Computed values

r2SCAN+rVV10 with HSE06 band edges predicts that a substitutional As impurity at the Te site (As_Te) in rhombohedral antimony telluride (6c position, (x, y, z) = (0, 0, 0.21), growth chemical potentials minimizing the defect's E_form) has a formation energy ΔEf with the Fermi level at the center of the bandgap of -0.01 eV.